[TASK on r²SCAN geometries] 4H-SiC (P63mc) with B on 2.08% of the C sites (1.0×10²¹ cm⁻³), periodic array of neutral dopants, site beside 4 Si (quasi-cubic), at the undoped r2SCAN lattice, site symmetry 3m, no spin-orbit coupling (remark: the same calculation in HSE06 missed its lab check; another form is close in energy, and other methods may prefer it): calculated dopant-induced band-gap change ΔE_g between host-derived band edges = -0.152 eV
[DD-r²SCAN] GaInO4Zn [P2/m, monoclinic], P_O, with its cations ordered, on the O site with 2 Ga + 2 Zn neighbours at a mean 2.03 Å, net spin 0 μB at charge +1 and 1 μB at charge 0, in a metastable form at charge +1 (remark: one charge is never the lowest (negative U); other motions may carry the capture; one vibration describes it poorly; from an extrapolated curve; such barriers missed their lab check, and real ones can be far lower): hole capture barrier from Marcus theory (initial charge state 0) = 0.03 eV
[transition-state theory with Eckart tunneling on ωB97M-V//ωB97X-D3(BJ)] gas-phase ligand exchange Rh(C2H4)2(acac) + AlH3 → RhH(C2H4)2 + AlH2(acac), acac: acetylacetonate (remark: not checked against measurements; in ωB97M-V at 300 °C it's limited by collisions, so only an upper bound; overstated, as the saddle lies below the reactants): log10 of the per-collision reaction probability at 100 °C in the high-pressure limit = 0.0, log10 of the per-collision reaction probability at 200 °C in the high-pressure limit = 0.0, log10 of the per-collision reaction probability at 300 °C in the high-pressure limit = 0.0, log10 of the per-collision reaction probability at 400 °C in the high-pressure limit = 0.0
[ωB97M-V//ωB97X-D3(BJ)] gaseous MnBr(CO), name: bromo(carbonyl)manganese (remark: spin-contaminated; the ion may have a lower form): Mn 3d AO contribution to the excess-electron MO (optimized anion) = 40 %, C 2p AO contribution to the excess-electron MO (optimized anion) = 33 %, O 2p AO contribution to the excess-electron MO (optimized anion) = 21 %, added-electron orbital character not attributable to occupied free-atom shells (geometry-optimized anion) = 6 %, root-mean-square (RMS) radius of the orbital occupied by the extra electron in the geometry-optimized anion = 1.6 Å
[PBE0-D3(BJ)//ωB97X-D3(BJ)] gas-phase ion-pair dissociation e⁻ + S(O)H → SH⁺ + O⁻ + e⁻ (remark: not checked against measurements): thermochemical reaction threshold ΔE(0 K) = 13.23 eV
[rev-vdW-DF2//r²SCAN+rVV10] GaN(10-10), with one NH2 on each top Ga and one H on each top N, reaction NH2* + aniline → NHPh* + NH3 (surface group's replacement), 0.99 nm² cell (remark: not checked against measurements): adsorption energy before reaction (negative if bound) = -0.62 eV, energy change on going from the separated reactants to the separated products = -0.12 eV, reaction energy from separated reactants to separated products, best site found = -0.24 eV, energy change from separated reactants to products still adsorbed on the surface = -0.57 eV, desorption energy of the gaseous product = 0.45 eV
[optB88-vdW on rev-vdW-DF2 geometries] bare Cu(100) surface, ordered monolayer of the phosphonic acid C18H39O3P (R-PO(OH)2 → RPO3* + H2, R = octadecyl), 5.26 molecules per nm², 2 per cell (remark: not checked against measurements): grafting energy per molecule from the vapour onto the ungrafted surface (favourable when negative) = -2.58 eV
[RPBE ΔSCF on r²SCAN+rVV10 geometries] bare Pnma-NiSi(010) (shortest cell edge along b), C atom (in C2F3O; bonded to O and C, and to Si and Ni of the surface) of reacted CF3COOH (split into OH (on Si) and C2F3O (on Ni and Si)), coverage 0.89 per nm² (remark: its lab check passed, but had no case like this; the thin slab distorts; the surface is metastable, as it has a lower form; other products may be lower): C 1s BE (vs. E_F, one-point calibration to experiment) = 284.44 eV